Simulation summary

formula & space group & case & functional & remark & result \\
\hline
alpha-quartz GeO2 & P3121 & N on O's site next to N on O's site, charge +1, spin 1/2, about C1 symmetry, nucleus: Ge with 3 O at 1.72 to 1.74 Å and 1 N at 1.95 Å, 1.95 Å from the atom with the most spin & PBEsol on HSE06 geometries & the isotropic part lacks core polarization & isotropic ⁷³Ge hyperfine coupling a 8.03 MHz; axial ⁷³Ge hyperfine coupling b (A∥ = a + 2b) 0.35 MHz \\
the gas-phase dissociative ionization e⁻ + Si(SiMe3)F3 → Si(SiMe3)F2⁺ + F + 2 e⁻ & - & - & CCSD(T)//ωB97X-D3(BJ) & not checked against measurements & thermochemical threshold energy at 0 K 13.67 eV \\
initially bare Pd(111), after adsorbing 11.4 Br per nm² & - & reaction Br(g) → Br(surface), 0.79 nm² cell & r2SCAN+rVV10 & this method missed its lab check; a rebuilt layer, which a real surface needn't reach; its electronic state is in doubt; r2SCAN+rVV10's magnetism here may be an artefact & mean reaction energy (from zero up to this coverage) -2.51 eV \\
reaction CH2CHCH* + O* → CH2CHC* + OH* on the Pt(111) surface & - & - & harmonic transition-state theory on r2SCAN+rVV10//rev-vdW-DF2 & the same calculation in rev-vdW-DF2 missed its lab check on barriers & log10 of the forward rate constant in s⁻¹ (200 °C, per site at unit coverages) -0.6; log10 of the forward rate constant in s⁻¹ (300 °C, per site at unit coverages) 1.9; log10 of the forward rate constant in s⁻¹ (400 °C, per site at unit coverages) 3.6; log10 of the backward rate constant in s⁻¹ (300 °C, per site at unit coverages) 0.5 \\
Si–Ge bond cleavage in SiF3-Ge(SiH3)3 (a cluster model of SiGe) by OH⁻ in aqueous solution & - & explicit solvation by 3 further H2O, 1 mol dm⁻³ etchant, by an associative mechanism & ωB97M-V/SMD//B3LYP-D4 & this method missed its lab check; no saddle was found, so a constrained structure stands in for it & Gibbs energy of the first transition state relative to the separated reactants (Si-O forms and H transfer, 25 °C) 33.6 kJ/mol \\
the gas-phase protolysis MoO(OH)Cl3 + H2O → MoO(OH)2Cl2 + HCl & - & - & ωB97X-D3(BJ) & - & reaction entropy at 298 K and 1 bar -15.7 J/(mol K); zero-point contribution to the reaction enthalpy -3.8 kJ/mol \\
gas-phase proton-transfer reaction Ta(CH3)3Cl2 + HBr → Ta(CH3)2BrCl2 + CH4 & - & - & transition-state theory with Eckart tunneling on ωB97M-V//ωB97X-D3(BJ) & this method missed its lab check on rates & log10 of the rate constant in cm³ molecule⁻¹ s⁻¹ (100 °C, high-pressure limit) -18.5; log10 of the rate constant in cm³ molecule⁻¹ s⁻¹ (200 °C, high-pressure limit) -17.4; log10 of the rate constant in cm³ molecule⁻¹ s⁻¹ (300 °C, high-pressure limit) -16.7; log10 of the rate constant in cm³ molecule⁻¹ s⁻¹ (400 °C, high-pressure limit) -16.1 \\
InGaZnO4 & P2/m & Re on Ga's site, Ga and Zn ordered in rows, charge +1, spin 3/2, about C1 symmetry, nucleus: Re with 5 O at 1.92 to 2.09 Å, part of the defect and with the most spin & DD-PBE0 on HSE06 geometries & transition-metal guests' couplings missed their lab check; the orbital term is left out, and may be large & axial ¹⁸⁷Re hyperfine coupling b (A∥ = a + 2b) -23.1 MHz \\
1T-HfS2 & P-3m1 & interstitial Ru & r2SCAN+rVV10 & - & distance from the Ru atom to its nearest neighbour, S (charge +2) 2.46 Å; distance from the Ru atom to its nearest neighbour, S (charge +1) 2.46 Å; distance from the Ru atom to its nearest neighbour, S (charge 0) 2.32 Å; distance from the Ru atom to its nearest neighbour, S (charge -1) 2.31 Å; distance from the Ru atom to its nearest neighbour, S (charge -2) 2.29 Å \\
the aqueous cleavage of the Ti-O bond of Ti(OSiH3)2(OH)-OSiH3 (a cluster model of a silicate of Ti) by H3PO4 & - & 3 further explicit waters, etchant at 1 mol/L, a path on which the metal first binds the new group & LC-ωPBE-D3(BJ)/SMD//B3LYP-D4 & this method missed its lab check; no saddle was found, so a constrained structure stands in for it; includes the metal's uptake of water; the metal may hold too few waters; forms with a further bridge, which can be much lower, were left out & Gibbs energy of the third transition state relative to the separated reactants (Ti-O breaks, 25 °C) 17.7 kJ/mol \\
vacant O site near the interface of SiO2 on the (001) surface of Si0.75Ge0.25 strained to Si & - & 0.1 Å into the amorphous SiO2 from interface 1, total charge +1, reaction: Si-H-Si → Si-Si + H on a nearby anion & r2SCAN + transition-state theory with a kT/h prefactor & one path at one site in one model; more than one step, with one saddle converged; not checked against measurements & log10 of the zero-point-corrected forward rate per second (at 125 °C) -9.5; log10 of the zero-point-corrected forward rate per second (at 400 °C) -0.1; log10 of the zero-point-corrected reverse rate per second (at 125 °C) 2.1; log10 of the zero-point-corrected reverse rate per second (at 400 °C) 6.7 \\
the reaction SiH2I2* → SiHI2* + H* on Ni/Si-terminated NiSi(111) precovered with 1.3 iPr-amd per nm² & - & 1.54 nm² cell, iPr-amd: N,N'-diisopropylacetamidinate & harmonic transition-state theory on RPBE//rev-vdW-DF2 & - & log10 of the backward rate constant in s⁻¹ (300 °C, per site at unit coverages) 1.2 \\
formation of Pt(CH2)(CH3)(CO)2 and HCl from Pt(CH3)2(CO)2 and a free Cl atom via gas-phase abstraction & - & - & PW6B95-D3(BJ)//ωB97X-D3(BJ) & the same calculation in ωB97M-V missed its lab check on activation energies; the saddle lies below the separated products & activation enthalpy at 298 K (from separated reactants, doublet path) -38.4 kJ/mol \\
polar orthorhombic (Pca21) HfO2 with Lu on 6.25% of the cation sites and compensating vacancies on 1.56% of the O sites & - & biaxially strained (+2%) (001) film, one Hf30Lu2O63 special quasi-random supercell, monodomain state, direction 1 the long axis and direction 3 the polar axis, with P measured from fluorite & r2SCAN+rVV10 & not checked against measurements & piezoelectric constant e33 -1.89 C/m²; piezoelectric constant e31 -2.62 C/m²; piezoelectric constant e32 -1.65 C/m²; piezoelectric constant e15 -0.51 C/m²; piezoelectric constant e24 0.42 C/m² \\
SiIOCH(CH3)2 adsorbed on Si/Ti-terminated Ti5Si3(0001) & - & - & optB88-vdW//rev-vdW-DF2 & the same calculation in rev-vdW-DF2 missed its lab check; the program warned about an electronic state & formation energy (against CH4(g), H2O(g), SiH4(g), HI(g) and H2(g)) -2.09 eV \\
(2×1)-reconstructed Si(100) surface with one H per dimer atom, of which 0.8 per nm² are then replaced with Br & - & recoil ejection of SiBr from the surface, center-of-mass impulse on SiBr along the outward normal, with its Si atom 2.08 Å below the highest atom and 3 Si-Si bonds to the substrate, cell area 1.18 nm², T = 0 K & r2SCAN & Bader's method divides the host's own bonds unreliably & Bader charge of the kicked Si (before the kick) 0.46 e; mean Bader charge of the Si bonded to it (before the kick) 0.22 e \\